First-principles data

(100)-oriented ZnSi₂PN₅ surface in Cmc2₁, orthorhombic
functional: r2SCAN meta-GGA
surface energy per unit area: 2.08 J m-2

(100)-oriented Cs₂Te surface in Pnma, orthorhombic
functional: r²SCAN+rVV10
remark: perhaps lowered by a distortion
surface energy per unit area: 0.25 J m-2

(001)-oriented HfGe₂ surface in Fddd, orthorhombic
functional: r2SCAN meta-GGA
surface energy per unit area: 1.67 J m-2

(001)-oriented BaAgCuSiTe₄ surface in I-4, tetragonal
functional: r2SCAN meta-GGA
remark: perhaps lowered by a distortion
surface energy per unit area: 0.40 J m-2

(100)-oriented TlCu₃In₆SiTe₁₃ surface in P1, triclinic
functional: r²SCAN+rVV10
surface energy per unit area: 0.45 J m-2

CsV3O8 in P21/m, (104) surface
functional: r²SCAN+U
surface energy per unit area: 0.27 J m-2

(11-2)-oriented (S₄)(S₆)(As₄O₆)₂ surface in Cm, monoclinic
functional: r²SCAN+rVV10
surface energy per unit area: 0.16 J m-2

(BF₃)(PF₃) in P2₁3, cubic, (221) surface
functional: r²SCAN+rVV10
remark: perhaps lowered by a distortion
surface energy per unit area: 0.04 J m-2

(103)-oriented NiCu₂ZnGa surface in I4mm, tetragonal, spin-unpolarized
functional: r2SCAN meta-GGA
surface energy per unit area: 1.54 J m-2

(110)-oriented ZnSi₃ON₄ surface in Cc, monoclinic
functional: r2SCAN meta-GGA
surface energy per unit area: 1.52 J m-2

(210)-oriented BeAl₂S₄ surface in Fd-3m, cubic
functional: r2SCAN meta-GGA
surface energy per unit area: 0.70 J m-2

(010)-oriented MgCd₃Si₄As₈ surface in P1, triclinic
functional: r2SCAN meta-GGA
surface energy per unit area: 0.54 J m-2

(100)-oriented NdLuSc₂O₆ surface in P2₁/m, monoclinic
functional: r2SCAN meta-GGA
surface energy per unit area: 1.44 J m-2

Sr4Ga8Ge15 in R3, (11-20) surface
functional: r²SCAN+rVV10
remark: may be polar
surface energy per unit area: 0.97 J m-2

Sr5Pd4S in P-4m2, (001) surface
functional: r2SCAN meta-GGA
surface energy per unit area: 0.38 J m-2

(211)-oriented LuNi₇O₁₂ surface in Im-3, cubic
functional: r2SCAN meta-GGA
surface energy per unit area: 1.54 J m-2

(10-14)-oriented Y₂AsTe surface in R-3m, rhombohedral
functional: r²SCAN+rVV10
surface energy per unit area: 0.78 J m-2

KVO3 in Pbcm, (130) surface
functional: r²SCAN+U
surface energy per unit area: 0.35 J m-2

(102)-oriented LuNiC₂ surface in Amm2, orthorhombic, spin-unpolarized
functional: r2SCAN meta-GGA
surface energy per unit area: 1.80 J m-2

(110)-oriented LaGa₆ surface in P4/mmm, tetragonal
functional: r2SCAN meta-GGA
surface energy per unit area: 0.87 J m-2

Sr2Ga2O5 in Pbca, (010) surface
functional: r2SCAN meta-GGA
surface energy per unit area: 1.23 J m-2

(114)-oriented Pd₃PtAl₄ surface in I4/mmm, tetragonal
functional: r2SCAN meta-GGA
surface energy per unit area: 1.28 J m-2

Zr3B4N in P-6m2, (0001) surface
functional: r2SCAN meta-GGA
surface energy per unit area: 2.96 J m-2

Ca6Ta7N14 in P-1, (3-11) surface
functional: r2SCAN meta-GGA
surface energy per unit area: 0.97 J m-2